Simulation summary

Compound	Symmetry	System	Method	Remark	Result
the reaction SiH4* → SiH3* + H* on Co/Si-terminated CoSi(100) precovered with 4.3 PF3 per nm²	-	1.17 nm² cell	rev-vdW-DF2	not checked against measurements	ΔE_rxn (species adsorbed separately) -0.12 eV
hydroxylated monoclinic HfO2(-111), with 2.3 terminal OH and 2.3 bridging OH per nm²	-	N atom (bonded to 2 H and C, and to Hf of the surface; donating an H bond to O) of intact adsorbed MeNH2, coverage 0.76 per nm²	r2SCAN ΔSCF on r2SCAN+rVV10 geometries	its lab check passed, but had no case like this	N 1s core ionization energy (relative to the vacuum level of the surface with no adsorbate, calibrated using one experimental peak) 404.71 eV
a-In–Ga–Zn–O with cation ratio In:Ga:Zn = 3:2:1	-	Ga atom (neighbours O at 1.87, 1.89, 1.95 and 2.20 Å; H at 1.62 Å; nearest metal Zn at 3.03 Å; 1.62 Å from the defect) at an O vacancy holding one H (charge -1; as H on metal; the missing O was bonded to 1 In, 1 Ga and 2 Zn; nearest metals Ga at 1.8 Å, Zn at 1.8 Å, In at 2.4 Å, Zn at 2.4 Å and Ga at 2.6 Å)	HSE06 ΔSCF on r2SCAN geometries	not checked against measurements; a learned potential made the glass; it may ionize in a larger cell; metals trap two of the electrons, and in HSE06 such forms are almost never as stable as charge +1; without the cell's charged background, about 0.2 eV higher per unit of positive charge	core-electron binding energy shift ΔCEBE of Ga 2p from the Ga mean in the defect-free film -0.24 eV
α-quartz silica	-	copper-hafnium pair (Cu_i–Hf_Si), charge 0, spin 1/2, about C1 symmetry, nucleus: O with 1 Si at 1.59 Å and 1 Hf at 1.93 Å, 4.04 Å from the atom with the most spin	r2SCAN on HSE06 geometries	this charge is never the stable one	e²qQ/h for ¹⁷O -2.61 MHz; N↑ − N↓ in the atom's Voronoi cell 0.008 electrons
O monovacancy next to 2 La substituted for 2 Hf near the interface of amorphous SiO2 capped with amorphous HfO2	-	2.7 Å into the a-HfO2 from interface 1	HSE	one site in one model	M_tot (spin) for charge state +2 0.00 μ_B
hydroxylated wurtzite ZnO(0001), with 5.6 bridging OH per nm²	-	reaction O-H* + O-ZnCl* → (O)2Zn* + HCl (later ligand exchange; following O-H* + ZnCl2 → O-ZnCl* + HCl; the grafted Zn is bonded to one O and one OH of the surface), 1.08 nm² cell	r2SCAN+rVV10	not checked against measurements; the polar slab has an unscreened field	E(separated products) − E(initial state) 2.99 eV; reaction energy to the separated products, at the best site found 2.81 eV; ΔE_rxn to the adsorbed products, prior to product desorption 2.51 eV; E_des of the gas-phase product 0.48 eV
outward diffusion of O at the Ru/Si-terminated CsCl-type RuSi(110) surface	-	subsurface (up to 2.15 Å deep) → surface, most stable site of each, for the weakest-bound O at 9.6 atoms/nm² (7/cell), others still adsorbed	RPBE on rescaled rev-vdW-DF2 geometries	not checked against measurements; the layer reconstructs the surface, and other reconstructions may be lower; a whole plane shifted sideways, so it may depend on the slab's size; metastable, as a structure with another adatom moved lies lower; the saddle leads to a state with another adatom moved; not the effective barrier, as the route passes a lower minimum that would trap the atom	saddle-point energy relative to the initial site, ZPE not included 0.09 eV
diffusion of the interstitial N along the Σ9 (221)[1-10] symmetric tilt grain boundary in CsCl-type RuAl	-	-	r²SCAN	not checked against measurements	segregation energy relative to the same defect in bulk RuAl (negative = favourable) -0.64 eV
H interstitial near the Si(111) interface with SiO2	-	distance to interface 1 = 0.1 Å, in a-SiO2, CN(Si) = 2 at q = +1, CN(Si) = 1 at q = -1	HSE	one site in one model; its rebonding leaves an atom further out short of a bond; this method missed its lab check	+1/-1 CTL with respect to the VBM of Si 0.61 eV; (+1/-1) charge transition level below the CBM of Si 0.52 eV; thermodynamic transition level ε(+1/-1) relative to the valence band maximum of amorphous SiO2 4.11 eV; EC − Et (+1/-1, a-SiO2) 3.36 eV
tantalum (Ta)	Im-3m	diffusion of interstitial boron	PBEsol on rescaled r2SCAN geometries	the same calculation in r2SCAN missed its lab check on diffusivities	classical energy barrier to three-dimensional migration (no ZPE) 1.02 eV; migration energy Em for three-dimensional diffusion including r2SCAN ZPE 0.98 eV
single Pd_Si defect 0.4 Å beneath the Si-terminated TaSi2(10-12) surface	-	-	r2SCAN+rVV10 on rescaled rev-vdW-DF2 geometries	the same calculation in rev-vdW-DF2 missed its lab check on pure metals	reaction energy ΔE for host + Pd(s) → Pd-substituted host + Si(s) 0.69 eV; E_seg (vs. equivalent site 4.2 Å deep, negative when this site is preferred) -0.68 eV
zinc blende Al0.75Sc0.25N with Si on 8.33% of the cation sites and C on 8.33% of the anion sites	-	stress-free, one quasi-random Al32Sc12Si4C4N44 cell	DFT-LDA	the same calculation in HSE06 missed its lab check	calculated Eg (counting any defect levels) 1.96 eV
reaction in water in which HO2⁻ retains its O–O bond while cleaving the Si–O bond of a Si(OH)F2-OSi(OH)3 cluster used to model SiO2	-	explicit solvation by 3 further H2O, 1 mol dm⁻³ etchant, by an associative mechanism	r2SCAN-D4/SMD//B3LYP-D4	this method missed its lab check	G(INT3, adduct) − G(separated reactants) at 25 °C -2.4 kJ mol⁻¹; relative free energy of the product complex (PC) at 25 °C, with the sum of the isolated reactants set to zero -45.6 kJ mol⁻¹
a-In–Ga–Zn–O with cation ratio In:Ga:Zn = 2:1:3	-	O atom (bonded to 1 In and 3 Zn; 2.24 Å from the defect) at an O vacancy holding one H (charge -1; as H on metal; the missing O was bonded to 3 In and 1 Zn; nearest metals In at 2.0 Å, Zn at 2.4 Å, In at 2.4 Å, In at 2.5 Å and Zn at 2.9 Å)	r²SCAN	not checked against measurements; a learned potential made the glass; metals trap two of the electrons, and in HSE06 such forms are almost never as stable as charge +1; includes a lasting rearrangement of the glass; without the cell's charged background, about 0.2 eV higher per unit of positive charge; with the core hole its sign may differ	initial-state ΔBE(O 1s) vs. the O mean in the defect-free film -0.25 eV; defect-induced initial-state shift in the O 1s binding energy of the same atom 0.51 eV
(0001) surface of β-Si3N4 bearing 6.0 NH2 and 6.0 NH per square nanometer	-	loss peak (mostly the N-H stretch of hydrogen-bonded NH2 bonded to Hf and Si) in the infrared difference spectrum (after less before, reacting groups only, field normal to the surface, 20 cm-1 line width) of the step N-HfCl3* + N2H4 → N-HfCl2(NHNH2)* + HCl (earlier: HfCl4 binds at N-H and loses Cl as HCl), cell covering 1.5 square nanometres	r2SCAN+rVV10	such values missed their lab check in r2SCAN+rVV10; the product may have lower forms	harmonic wavenumber 3320 cm^-1
HI* dissociation into H* and I* on CH2CHCHCH2-covered Mo(110) (CH2CHCHCH2 coverage 1.8 nm⁻²)	-	1.12 nm² of surface per periodic cell	rev-vdW-DF2	this method missed its lab check on clean surfaces' barriers; the layer has a lower arrangement that the search missed; any barrier to entering the layer is left out; the saddle is mainly another motion than the bond's breaking	energy of the activated complex relative to the reactant in the gas phase -0.71 eV
ordered Hf0.5Zr0.5O2	Cmmm	palladium dopant on a zirconium site (Pd_Zr), each chemical potential set to the energy per atom of the pure element	r2SCAN with HSE06 band edges	not checked against measurements	E_form (EF at midgap) 10.10 eV; energetically most favorable charge state, Fermi level halfway between VBM and CBM -2 e
fluorinated Y2O3(111) surface of the bixbyite phase at a F coverage of 3.1 nm⁻²	-	reaction Y(NMe2)* + F* + HNMe2(g) → Y(NMe2)2* + HF(g) at a top Y atom (originally bonded to 3 O and 3 F), simulation cell with a 1.94 nm² cross-section parallel to the surface	ωB97M-V//r2SCAN+rVV10	not checked against measurements; a state may be metastable	reaction energy of ligand uptake 2.09 eV
hydroxylated α-Al2O3(0001), with 15.3 bridging OH per nm²	-	C atom (in a molecule with no bond to the surface; bonded to 3 H and C; one of 2 alike) of intact adsorbed 3-hexyne, coverage 0.73 per nm²	PBEsol ΔSCF on r2SCAN+rVV10 geometries	-	C 1s core ionization energy (relative to the vacuum level of the surface with no adsorbate, calibrated using one experimental peak) 289.61 eV
perovskite SrZrO3 with 2 Sn for Zr in 8 formula units	-	one quasi-random cell, stress-free, space group P21/m, pseudocubic axes a ≤ b ≤ c	DFT-LDA	not checked against measurements	unit cell parameter a 4.038 angstrom; b 4.044 angstrom; lattice parameter c 4.046 angstrom; formula-unit volume 66.09 Å^3; average cation–anion–cation bond angle between linked octahedra 155.0 °; max(abs(α − 90°), abs(β − 90°), abs(γ − 90°)) 0.5 °
m-zirconia	-	yttrium-germanium pair (Y_Zr–Ge_Zr), charge 0, spin 1/2, about C1 symmetry, nucleus: Y with 7 O at 2.16 to 2.59 Å, part of the defect, 4.55 Å from the atom with the most spin	r2SCAN on HSE06 geometries	a lower, rearranged state exists	N↑ − N↓ in the atom's Voronoi cell 0.005 electrons
polar orthorhombic (Pca21) Hf0.5Zr0.5O2 with Sc on 3.12% of the cation sites and F on 1.56% of the anion sites	-	σ = 0, Zr16Hf15ScO63F SQS (one configuration), homogeneous P reversal through Pbcm, O anions traversing the metal planes	r²SCAN	not checked against measurements	polarization switching barrier 156.1 meV per formula unit; end-point energy difference of the switching path (final minus initial) at fixed dopant arrangement 0.5 meV per formula unit; Ps = ΔP/2 along the c axis 67.5 μC/cm²
HfO2/SiO2 dielectric stack on the (001) surface of Si0.75Ge0.25 constrained in plane to the Si lattice constant	-	Si atom (bonded to 1 O at 1.64 Å, 1 P at 2.33 Å and 2 Si at 2.33 to 2.35 Å; bonded to the added P; 0.7 Å into the Si0.75Ge0.25 from the Si0.75Ge0.25/SiO2 interface at the channel's lower face) at a Si dangling bond (backed by two Ge and one Si) with P in place of the Si (charge 0; 0.5 Å into the Si0.75Ge0.25 from the Si0.75Ge0.25/SiO2 interface at the channel's lower face) in a stack	PBEsol ΔSCF on HSE06 geometries	atoms' shifts narrowly missed their lab check; one small model of the interface; the alloy is an ordered stand-in; the frozen core made Si's shifts 12% too large in test molecules	Si 2p chemical shift relative to the same atom in the absence of the defect 0.14 eV; Si 2p ΔBE, initial-state part (with defect minus without, same atom) 0.15 eV; final-state relaxation contribution to the Si 2p BE shift vs. the same atom with no defect -0.01 eV
one excess Rh atom in hydrogenated a-Si with 10% H	-	q = +1, midgap Fermi level, mean over the most stable site in each supercell	HSE06 on r2SCAN geometries	not checked against measurements; a learned potential made the glass; the glass settled further in some cells	solution energy referenced to the isolated Rh atom -6.02 eV